When Na14Cu7Ti5Sn2O28 (space group C2/m, No. 12) is calculated with r2SCAN+U, the bulk modulus B_0 is 111 GPa.
We ran r2SCAN+U on TiTaVO6 (space group P4_2nm, No. 102) and found that its bulk modulus B_0 is 233 GPa.
When Cu3GaS4 (space group P-43m, No. 215) is calculated with r2SCAN, the bulk modulus B_0 is 88 GPa.
When ZnIn2NF5 (space group Pmn2_1, No. 31) is calculated with r2SCAN+rVV10, the bulk modulus B_0 is 72 GPa.